HSE06 (relaxed in HSE06) + transition-state theory with r²SCAN prefactors run on an O vacancy in amorphous In-Ga-Zn oxide (In:Ga:Zn = 1:1:2), 162-atom sample no. 3 (remark: a learned potential made the glass; not checked against measurements) finished: log10 of the defect's diffusivity in cm²/s (charge +2, at 100 °C) = -20.5, log10 of the defect's diffusivity in cm²/s (charge +2, at 200 °C) = -16.1, log10 of the defect's diffusivity in cm²/s (charge +2, at 300 °C) = -13.3, log10 of the defect's diffusivity in cm²/s (charge +2, at 400 °C) = -11.4
LDA + Kubo-Greenwood on PBEsol geometries run on Ni2Si [No. 62], atomic site-swapping disorder, S_LRO = 0.74, versus 1 for the ordered crystal and 0 for random site occupancy, static ions, orientational average (remark: not checked against measurements; a cell changed shape, which a film might not allow) finished: residual resistivity = 80.6 μΩ cm
rev-vdW-DF2//r²SCAN+rVV10 run on ZnMe2 adsorbed on bare Si(100), with buckled dimers (p(2×2)), coverage 0.85 per nm², reacted: split into ZnCH3 (on Si) and CH3 (on Si), 1 Zn-C bond opened (remark: the same calculation in r2SCAN+rVV10 missed its lab check) finished: reactive adsorption energy from the gas (negative if exothermic) = -2.57 eV
PBEsol run on a 4-atom Ta cluster on Cu(100), lowest form found, unreacted with the surface (remark: the same calculation in r2SCAN+rVV10 missed its lab check) finished: binding energy per atom against isolated adatoms (positive if bound) = 1.87 eV, energy to detach one atom as an isolated adatom = 2.81 eV, energy per atom relative to the bulk metal = 1.80 eV, binding energy per atom against free atoms (positive if bound) = 7.13 eV, energy to split into adsorbed clusters of 2 and 2 atoms = 3.09 eV
LDA run on monoclinic (P21/c) ZrO2 with Gd on 6.25% of the cation sites, Sc on 6.25% of the cation sites and compensating vacancies on 3.12% of the O sites, stress-free, one quasi-random Zr28Gd2Sc2O62 cell (remark: not checked against measurements) finished: shortest edge of the pseudocubic cell = 5.127 Å, middle edge of the pseudocubic cell = 5.164 Å, longest edge of the pseudocubic cell = 5.265 Å
r²SCAN+rVV10 run on La/Ti co-doped Hf0.5Zr0.5O2 (12.5/6.25 cat.%, antipolar o-phase, Pbca) with 3.12% of its O sites vacant for charge balance, zero stress, one Hf13Zr13La4Ti2O62 special quasirandom structure (SQS) finished: volume per cation site = 34.51 Å³
PBEsol ΔSCF on r²SCAN+rVV10 geometries run on clean RuAl(110), C atom (bonded to H, 2 C and Ru; one of 4 alike) of intact adsorbed tricarbonyl(1,3-cyclohexadiene)ruthenium, surface concentration Γ = 1.00 nm⁻² (remark: not checked against measurements) finished: core-level C 1s binding-energy shift (relative to C bonded to H, 2 C and Ru in gaseous Ru(chd)(CO)3, 1.43, 1.51 and 2.22 Å from its heavy neighbours, after adding the adsorbate-free surface's work function) = -1.52 eV
ωB97M-V//ωB97X-D3(BJ) run on unimolecular decomposition of TaClBr4(g) to TaClBr3(g) and Br(g) (remark: not checked against measurements) finished: bond dissociation energy at 0 K = 2.65 eV